compound  space group  functional  electron effective mass [mₑ]
Th2AcGeN5  I4/mcm  r²SCAN  0.92